First-principles data

Calculations on Ca2GaNbO6 (R3, rhombohedral) (NM calculation) with r²SCAN yield a calculated smallest valence-to-conduction band separation at the same k-point of 4.36 eV.
With r2SCAN, from the optical spectrum, we obtain for MgAlSb (I4/mmm, tetragonal) (wavelength: 532, thickness: 10) an intraband plasma frequency of 5.93 eV.
With r²SCAN, we obtain for CsVWO6 (C2, monoclinic) an optical dielectric constant of 5.06, a lowest optical phonon frequency of -82 1/cm, an ω_max(Γ) with LO–TO splitting of 972 1/cm, a maximum refractive index n over all polarization directions of 2.34 and a largest principal value of Z*(V) of 10.47 e.
Calculations on Cd(OH)Cl (P3m1) with HSE06 yield a calculated Eg of 4.0 eV.
Calculations on NaCuSn4Te5 (I-4, tetragonal) with r²SCAN yield a volume per atom of 30 Å³/atom.
Calculations on LiRh2P (Fm-3m) with a learned potential, Reuss's bound at 300 K, on a structure that the potential relaxed and DFT didn't yield a Reuss bulk modulus at 300 K from a machine-learning interatomic potential of 200.4 GPa.
With r2SCAN+U, we obtain for Zn2VPO6 (R3, rhombohedral) a calculated Eg of 1.3 eV.
Calculations on PrRhAl4Si2 (P4/mmm, tetragonal) with r2SCAN+rVV10 yield a ρ_calc of 4.74 g/cm³, an energy relative to competing phases of -9 meV/atom and a total DOS at the Fermi energy of 0.24 per eV per atom.